{"formula": "a-InGaZnO4", "case": "O atom (neighbours Ga at 1.86 Å (which has 3 O), Ga at 1.86 Å (4 O), In at 2.33 Å (5 O), Zn at 2.45 Å (5 O); 2.56 Å from the defect) at an O vacancy (charge +1; the missing O was bonded to 2 In and 1 Ga; nearest metals In at 1.7 Å, Ga at 1.9 Å, In at 2.3 Å, Ga at 3.7 Å and Ga at 3.7 Å)", "xc": "LAK on r2SCAN geometries", "remark": "a learned potential made the glass; this form is never the stable one in HSE06", "s-orbital spin population in the atom's PAW sphere [electrons]": 0.006, "p-electron spin moment of the atom within its PAW sphere [electrons]": 0.048}